Calculated properties

1. AlBO₃ (space group Cc): r²SCAN, for one domain at 0 K magnitude of the longitudinal piezoelectric coefficient d33 along c 1.8 pC/N
2. ZnPt₅As (space group P4/mmm), (001) face: r²SCAN work function 5.26 eV